Formula & Symmetry & Case & observed & Theory & Remark & Result \\
\hline
CuIn$_3$Mn$_2$ & No. 123 & - & - & SOGGA & - & cell volume per atom 16.3 Å^3/atom \\
BaCs$_2$Pb$_2$Te$_4$ & No. 12 & - & - & HSE06 & - & calculated energy band gap 1.38 eV \\
Bi$_2$CaSn$_2$ & No. 166 & -2% biaxial strain in the (10-10) plane & - & HSE06 & - & cell volume per atom 31.6 Å^3/atom \\
CoFe$_3$Ta$_2$ & No. 166 & spins parallel & - & PBEsol & - & a 4.682 angstrom; c-axis lattice parameter 11.74 angstrom; mass density 13.15 g/cc; ⟨d$_{NN}$⟩ 2.484 angstrom \\
Ag$_2$HgOSiTe$_3$ & No. 8 & - & - & r2SCAN & - & hole conductivity effective mass (directional harmonic mean) 0.385 mₑ \\
Na6CdS4 & P63mc & - & a = 9.124, c = 6.973 Å (hexagonal) & r2SCAN & - & mass density 2.515 g/cc; ⟨d$_{NN}$⟩ 2.647 angstrom; a 9.106 angstrom; c-axis lattice parameter 6.961 angstrom; average distance from the Cd site to its 4 nearest neighbors 2.530 angstrom \\
As$_3$B$_6$PSb$_2$ & No. 156 & - & - & r2SCAN & - & K$_0$ 129 GPa \\
Al$_2$Ga$_3$InN$_6$ & No. 21 & -3% biaxial strain in the (001) plane & - & SG4 & - & calculated energy band gap 1.77 eV \\
Ti5Pt4Al & P4/mmm & - & - & r2SCAN+rVV10 & - & E$_f$ -0.81 eV atom⁻¹ \\
Br$_4$CdNa$_2$ & No. 65 & -1.5% uniaxial strain along [001] & - & r2SCAN & doubtful & hole conductivity effective mass (directional harmonic mean) 1.741 mₑ \\
Mn$_2$Te & No. 63 & - & - & rVV10 & not the ground state; doubtful: a reported test of magnetic order or of stability may not show what is said of it & magnetic moment 0.27 μB/atom \\
Mo$_2$Se$_5$TeZr & No. 156 & - & - & HSE06 & - & calculated energy band gap 0.00 eV \\